formula	system	functional	remark	result
the reaction COH* → OH* + C* on Ru(0001) precovered with 9.8 O per nm²	1.02 nm² cell	rev-vdW-DF2	this method missed its lab check on clean surfaces' barriers; the barrier may be too high, as the path starts above the reactants' lowest state	forward activation barrier from the adsorbed reactant 2.22 eV; activation barrier for the back reaction starting from separately adsorbed products 1.14 eV; ΔEa,app (covered − clean), with gas-phase reference states 1.51 eV
dissociation of adsorbed CO2 into adsorbed CO and O on Mo(321)	-	rev-vdW-DF2	this method missed its lab check	forward activation barrier from the adsorbed reactant 0.42 eV; transition-state energy referenced to the vapour-phase reactant -1.66 eV
the reaction cyclo[CCCH2CH2CCCH2CH]* → cyclo[CCCH2CHCCCHCH2]* + H* on Rh(211)	-	RPBE//rev-vdW-DF2	-	forward activation barrier from the adsorbed reactant 0.82 eV
the reaction IrCl* → Ir* + Cl* on Ir(111) precovered with 16.5 Si per nm²	1.03 nm² cell	rev-vdW-DF2	this method missed its lab check on clean surfaces' barriers; the surface itself rearranges; the layer rearranges into a lower form than its reference; an adsorbed state may be short-lived; the layer has a lower arrangement that the search missed; the saddle has no imaginary mode on a rigid slab; counts from the reactant's rearranged layer; the top may be too high, as its layer is in a higher form than the reactant's; the layer is metastable	forward activation barrier from the adsorbed reactant 0.43 eV
*Mo(NH3)(CO)4 → *Mo(NH3)(CO)3 + *CO on β-Mo2N(001) (Mo/N-terminated)	-	RPBE//rev-vdW-DF2	only an estimate, as no saddle converged	forward activation barrier from the adsorbed reactant 0.30 eV